Calculated properties

Stillinger-Weber (force field) run on Hg6S5Se (#156) finished: elastic constant C44 = 20.89 GPa